Calculated properties

At the r²SCAN level, monoclinic MgZn2Se3 (magnesium zinc selenide) in Cc (remark: signs depend on the cell's orientation) shows a piezoelectric stress coefficient e11 of 0.08 C/m², a piezoelectric stress coefficient e12 of -0.08 C/m², a piezoelectric stress coefficient e13 of 0.00 C/m², a piezoelectric stress coefficient e15 of 0.05 C/m², a piezoelectric stress coefficient e24 of 0.05 C/m² and a piezoelectric stress coefficient e26 of -0.07 C/m².

At the r²SCAN+rVV10 level, KAlTe2 in I4/mcm (at 600 K) shows a median mean free path of heat-carrying phonons of 6.4 nm, a median heat-carrier speed of 1.8 km/s and a κ-weighted median phonon relaxation time of 4.0 ps.

According to r²SCAN and r²SCAN+rVV10, orthorhombic BaSrMgSbAs in Cmc21 has an ωLO,max of 261 cm^-1.

According to r²SCAN, monoclinic Ba2Cu2HfS5 (barium copper hafnium sulfide) in C2/m has a wavenumber ν̃ of the most intense IR line of 120 cm^-1, an integrated intensity of the strongest infrared absorption band of 971 km/mol, an infrared intensity sum of 3588 km/mol and an ωLO,max of 337 cm^-1.